Computed values

According to r2SCAN, Ba2InGa3 in Cm has a field gradient Vzz (In) of -2.19 ×10²¹ V/m², a field gradient's asymmetry (In) of 0.70, a quadrupole coupling size (In) of 41.0 MHz and a highest NQR line (In) of 6.55 MHz.
According to r2SCAN, La2Co2Ge2N in C2/m has a field gradient Vzz (N) of -0.58 ×10²¹ V/m², a field gradient's asymmetry (N) of 0.77, a quadrupole coupling size (N) of 0.287 MHz and a highest NQR line (N) of 0.271 MHz.
According to r²SCAN+rVV10, Ba3Sc2Bi4 in C2/m has a field gradient Vzz (Sc) of -2.50 ×10²¹ V/m², a field gradient's asymmetry (Sc) of 0.21, a quadrupole coupling size (Sc) of 13.3 MHz and a highest NQR line (Sc) of 2.84 MHz.
At the r2SCAN level, Y2CoNi2 in Immm shows a field gradient Vzz (Ni) of -3.03 ×10²¹ V/m², a field gradient's asymmetry (Ni) of 0.69, a quadrupole coupling size (Ni) of 11.9 MHz and a highest NQR line (Ni) of 6.38 MHz.
According to r²SCAN+U, Ta2MoO6 in P42/mnm has a field gradient Vzz (Ta) of 5.82 ×10²¹ V/m², a field gradient's asymmetry (Ta) of 0.51, a quadrupole coupling size (Ta) of 446 MHz, a highest NQR line (Ta) of 93.0 MHz, a field gradient Vzz (Mo) of 8.83 ×10²¹ V/m² and a field gradient's asymmetry (Mo) of 0.14.
At the r2SCAN level, YZn2Si2 in I4/mmm shows a field gradient Vzz (Si) of 2.73 ×10²¹ V/m² and a field gradient's asymmetry (Si) of 0.00.
At the r2SCAN level, PrPtSi in I41md shows a field gradient Vzz (Si) of 1.49 ×10²¹ V/m² and a field gradient's asymmetry (Si) of 0.36.
At the r2SCAN level, Sr4ZnAl3 in Pmm2 shows a field gradient Vzz (Zn) of -7.53 ×10²¹ V/m², a field gradient's asymmetry (Zn) of 0.15, a quadrupole coupling size (Zn) of 22.2 MHz and a highest NQR line (Zn) of 6.64 MHz.
According to r2SCAN, VRhGe in P4/nmm has a field gradient Vzz (Ge) of -7.48 ×10²¹ V/m², a field gradient's asymmetry (Ge) of 0.00, a quadrupole coupling size (Ge) of 35.5 MHz and a highest NQR line (Ge) of 5.91 MHz.
According to r2SCAN, Pd7ZnSb2 in I4/mmm has a field gradient Vzz (Zn) of -0.28 ×10²¹ V/m², a field gradient's asymmetry (Zn) of 0.00, a quadrupole coupling size (Zn) of 0.832 MHz, a highest NQR line (Zn) of 0.249 MHz, a field gradient Vzz (Sb) of -8.88 ×10²¹ V/m² and a field gradient's asymmetry (Sb) of 0.00.
According to r2SCAN, WPd6Ag in P4/mmm has a field gradient Vzz (W) of -1.22 ×10²¹ V/m², a field gradient's asymmetry (W) of 0.00, a field gradient Vzz (Ag) of 2.72 ×10²¹ V/m² and a field gradient's asymmetry (Ag) of 0.00.
At the r²SCAN+U level, CoWO3F2 in Cmcm shows a field gradient Vzz (F) of -7.15 ×10²¹ V/m² and a field gradient's asymmetry (F) of 0.59.
According to r2SCAN, LaY2GaC in P4/mmm has a field gradient Vzz (La) of -29.8 ×10²¹ V/m², a field gradient's asymmetry (La) of 0.00, a quadrupole coupling size (La) of 149 MHz, a highest NQR line (La) of 31.8 MHz, a field gradient Vzz (Y) of -24.5 ×10²¹ V/m² and a field gradient's asymmetry (Y) of 0.08.
At the r2SCAN level, TiAs2O7 in C2/c shows a field gradient Vzz (Ti) of -1.54 ×10²¹ V/m², a field gradient's asymmetry (Ti) of 0.79, a quadrupole coupling size (Ti) of 9.21 MHz, a highest NQR line (Ti) of 1.84 MHz, a field gradient Vzz (As) of 9.86 ×10²¹ V/m² and a field gradient's asymmetry (As) of 0.20.
At the r2SCAN level, Y6C2TeS3 in C2/m shows a field gradient Vzz (C) of -0.45 ×10²¹ V/m², a field gradient's asymmetry (C) of 0.57, a field gradient Vzz (Te) of 6.32 ×10²¹ V/m² and a field gradient's asymmetry (Te) of 0.16.
According to r2SCAN, NbW2MoB4 in Amm2 has a field gradient Vzz (Mo) of 3.26 ×10²¹ V/m², a field gradient's asymmetry (Mo) of 0.52, a quadrupole coupling size (Mo) of 1.73 MHz and a highest NQR line (Mo) of 0.497 MHz.
According to r2SCAN, Cu3ScS3 in R-3 has a field gradient Vzz (Cu) of 1.18 ×10²¹ V/m², a field gradient's asymmetry (Cu) of 0.63, a quadrupole coupling size (Cu) of 6.28 MHz, a highest NQR line (Cu) of 3.34 MHz, a field gradient Vzz (Sc) of 0.68 ×10²¹ V/m² and a field gradient's asymmetry (Sc) of 0.00.
According to r2SCAN, Na2Pd(SeO3)2 in C2/m has a field gradient Vzz (Na) of 1.27 ×10²¹ V/m², a field gradient's asymmetry (Na) of 0.94, a quadrupole coupling size (Na) of 3.19 MHz, a highest NQR line (Na) of 1.81 MHz, a field gradient Vzz (Se) of -34.8 ×10²¹ V/m² and a field gradient's asymmetry (Se) of 0.08.
According to r2SCAN, TlIn2IO8 in Cmmm has a field gradient Vzz (I) of 4.13 ×10²¹ V/m², a field gradient's asymmetry (I) of 0.64, a quadrupole coupling size (I) of 68.6 MHz and a highest NQR line (I) of 19.3 MHz.
At the r2SCAN level, Cs2HgZn3F12 in C2/m shows a field gradient Vzz (Cs) of -1.18 ×10²¹ V/m², a field gradient's asymmetry (Cs) of 0.83, a quadrupole coupling size (Cs) of 0.098 MHz and a highest NQR line (Cs) of 0.019 MHz.
At the r2SCAN level, BaNi2S4 in P21/m shows a field gradient Vzz (Ba) of -3.48 ×10²¹ V/m², a field gradient's asymmetry (Ba) of 0.95, a quadrupole coupling size (Ba) of 19.9 MHz and a highest NQR line (Ba) of 11.3 MHz.
According to r2SCAN, La5Sc in Cmmm has a field gradient Vzz (Sc) of -0.74 ×10²¹ V/m², a field gradient's asymmetry (Sc) of 0.42, a quadrupole coupling size (Sc) of 3.94 MHz and a highest NQR line (Sc) of 0.829 MHz.
At the r2SCAN level, MnPt4Cu4 in I4/mmm shows a field gradient Vzz (Mn) of 4.15 ×10²¹ V/m², a field gradient's asymmetry (Mn) of 0.00, a quadrupole coupling size (Mn) of 33.1 MHz, a highest NQR line (Mn) of 9.94 MHz, a field gradient Vzz (Cu) of 1.96 ×10²¹ V/m² and a field gradient's asymmetry (Cu) of 0.47.
According to r²SCAN+rVV10, LaMgAuTe3 in P21/m has a field gradient Vzz (La) of -6.56 ×10²¹ V/m², a field gradient's asymmetry (La) of 0.79, a quadrupole coupling size (La) of 32.7 MHz, a highest NQR line (La) of 6.53 MHz, a field gradient Vzz (Mg) of 0.21 ×10²¹ V/m² and a field gradient's asymmetry (Mg) of 0.58.